Calculated properties

Q: What does DFT-HSE06 give for Mo replacing C in 4H-silicon carbide (site 2b, first coordination shell 4 × Si, average site–Si distance 1.88 Å)?
A: The highest stable charge is 3 e and the lowest stable charge is -1 e.

Task: estimate the DD-RSH-CAM result for Na replacing Ge in rutile germania (P4₂/mnm, tetragonal) (remark: a further charge may be stable).
Answer: highest stable charge 0.00 e and lowest stable charge -3 e

Q: What does r²SCAN with HSE06 band edges give for Ta at an interstitial site in anatase titanium dioxide (I4₁/amd, tetragonal) (remark: a lower state may be missing; a further charge may be stable)?
A: The highest stable charge is 5 e and the lowest stable charge is 2 e.

Task: estimate the DD-RSH-CAM result for Ca replacing Mo in 2H-molybdenum disulphide (P6₃/mmc, hexagonal) (remark: a further charge may be stable).
Answer: highest stable charge 0.00 e

Q: What does r²SCAN with HSE06 band edges give for C at an interstitial site in bixbyite indium(III) oxide (remark: a further charge may be stable; a lower state may be missing)?
A: The highest stable charge is 4 e and the lowest stable charge is 0.00 e.

Task: estimate the DFT-HSE06 result for H at an interstitial site in α-tellurium dioxide (P4₁2₁2, tetragonal) (remark: not checked against measurements).
Answer: highest stable charge 1 e and lowest stable charge -1 e

Q: What does r²SCAN+rVV10 with HSE06 band edges give for Ge replacing Se in 2H-molybdenum diselenide (P6₃/mmc, hexagonal) (remark: a further charge may be stable)?
A: The highest stable charge is 0.00 e and the lowest stable charge is -2 e.

Q: What does DD-RSH-CAM give for Au at an interstitial site in magnesium oxide (remark: a further charge may be stable; a lower state may be missing; this method missed its lab check)?
A: The highest stable charge is 3 e.

Task: estimate the DD-RSH-CAM result for O replacing As in cubic boron arsenide (remark: this method missed its lab check).
Answer: highest stable charge 1 e and lowest stable charge -1 e

Task: estimate the DFT-HSE06 result for interstitial Na in gamma-InSe (R3m) (remark: a lower state may be missing; this method missed its lab check).
Answer: highest stable charge 1 e and lowest stable charge 0.00 e

Task: estimate the DFT-HSE06 result for interstitial Cu in HfZrO4 (P-1) (an ordered alloy) (remark: a further charge may be stable; a lower state may be missing; this method missed its lab check).
Answer: highest stable charge 3 e and lowest stable charge -1 e

Task: estimate the r²SCAN with HSE06 band edges result for B on Al's site in YAG (Y3Al5O12) (Ia-3d) (on the 24d site with 4 O neighbours at a mean 1.77 Å).
Answer: highest stable charge 2 e and lowest stable charge 0.00 e

Q: What does DFT-HSE06 give for O at an interstitial site in alpha-germanium telluride (remark: a further charge may be stable; a lower state may be missing; this method missed its lab check)?
A: The highest stable charge is 0.00 e and the lowest stable charge is -2 e.

Q: What does DFT-HSE06 give for W at an interstitial site in zinc-blende Ge₀.₅Si₀.₅ (F4̄3m, cubic) (remark: a lower state may be missing; a charge may not be stable; a further charge may be stable; this method missed its lab check)?
A: The highest stable charge is 1 e.

Task: estimate the DFT-HSE06 result for S replacing N in indium nitride (remark: a further charge may be stable; this method missed its lab check).
Answer: highest stable charge 1 e and lowest stable charge 0.00 e

Q: What does r²SCAN with HSE06 band edges give for Y replacing Hf in monoclinic hafnia (P2₁/c, monoclinic) (remark: this method missed its lab check)?
A: The highest stable charge is 1 e and the lowest stable charge is -1 e.

Task: estimate the dielectric-dependent range-separated hybrid r²SCAN result for Hf on Se's site in free-standing monolayer 1T-HfSe2 (remark: a further charge may be stable).
Answer: highest stable charge 2 e and lowest stable charge -1 e

Q: What does DD-RSH-CAM give for B replacing Ga in indium gallium zinc oxide (R3m, rhombohedral) (remark: the carriers may be the host's own; a charge may not be stable)?
A: The highest stable charge is 2 e.

Task: estimate the DD-RSH-CAM result for La on Cd's site in zinc-blende CdS (F-43m) (remark: a further charge may be stable; this method missed its lab check).
Answer: highest stable charge 1 e and lowest stable charge 0.00 e

Task: estimate the DFT-HSE06 result for Na on Sn's site in α-SnO (P4/nmm) (remark: this method missed its lab check).
Answer: highest stable charge 0.00 e and lowest stable charge -1 e

Q: What does DFT-HSE06 give for interstitial W in ScAl7N8 (Cm) (an ordered alloy) (remark: a lower state may be missing; a further charge may be stable; this method missed its lab check)?
A: The highest stable charge is 6 e and the lowest stable charge is 0.00 e.

Task: estimate the r²SCAN with HSE06 band edges result for interstitial Ru in ferroelectric LiNbO3 (R3c) (remark: a lower state may be missing; a further charge may be stable; the carriers may be the host's own; a charge may not be stable).
Answer: highest stable charge 6 e

Q: What does DD-RSH-CAM give for Re replacing Si in sinoite (disilicon dinitride oxide) (remark: a charge may not be stable; the carriers may be the host's own)?
A: The highest stable charge is 3 e.

Q: What does DD-RSH-CAM give for Ti at an interstitial site in c-boron nitride (remark: a lower state may be missing; this method missed its lab check)?
A: The highest stable charge is 4 e.

Task: estimate the DD-RSH-CAM result for P replacing Al in ordered In₀.₁₂₅Al₀.₈₇₅N (Cm, monoclinic) (ordered alloy, Wyckoff position 2a, coordinated by 4 N at an average distance of 1.91 Å) (remark: a further charge may be stable).
Answer: highest stable charge 2 e and lowest stable charge 0.00 e

Task: estimate the r²SCAN with HSE06 band edges result for B replacing N in α-silicon nitride (2a site, CN = 3 (Si), d_avg = 1.73 Å) (remark: a charge may not be stable; the carriers may be the host's own).
Answer: highest stable charge 2 e

Q: What does DFT-HSE06 give for Ti replacing Mg in ordered Mg₀.₁₂₅Zn₀.₈₇₅Se (F4̄3m, cubic) (chemically ordered alloy) (remark: a further charge may be stable; this method missed its lab check)?
A: The highest stable charge is 2 e and the lowest stable charge is 0.00 e.

Q: What does DFT-HSE06 give for C replacing O in zircon-type hafnium silicate?
A: The highest stable charge is 6 e and the lowest stable charge is -2 e.

Q: What does DD-RSH-CAM give for Sn replacing Se in alpha-arsenic selenide (occupying 4e with 2 As neighbours at an average 2.41 Å) (remark: a further charge may be stable)?
A: The highest stable charge is 2 e and the lowest stable charge is -2 e.

Q: What does DD-RSH-CAM give for Nb replacing Ga in gallium arsenide?
A: The highest stable charge is 1 e and the lowest stable charge is 0.00 e.

Q: What does r²SCAN+rVV10 with HSE06 band edges give for Sn on P's site in In4AsP3 (P-43m) (an ordered alloy) (remark: this method missed its lab check)?
A: The highest stable charge is 1 e and the lowest stable charge is -1 e.

Task: estimate the DFT-HSE06 result for Ti replacing Li in ferroelectric lithium tantalate (R3c, rhombohedral) (remark: this method missed its lab check).
Answer: highest stable charge 3 e and lowest stable charge -1 e